Simulation summary

We ran r²SCAN shifted to the HSE06 gap on monoclinic RbCuPdS₅ (#11) and found that its refractive index at 589 nm (at 13° from c) is 3.23, its refractive index at 589 nm (along b) is 3.88 and its refractive index at 589 nm (at 24° from a) is 4.33.
We ran r²SCAN+rVV10 on monoclinic CsCu₂TcBr₈ (#12) and found that its net moment is 0.0 μB/atom.